First-principles data

K₂CaPaSe₄ [P2/m]; r²SCAN+rVV10 shifted to the HSE06 gap; refractive index extrapolated to infinite wavelength: 2.13; high-frequency dielectric constant: 4.53; optical constant n at 589 nm: 2.22; Δn (long-wavelength limit): 0.116; double refraction for 589 nm light: 0.150; absorption threshold for vertical transitions at α = 1 μm⁻¹: 2.47 eV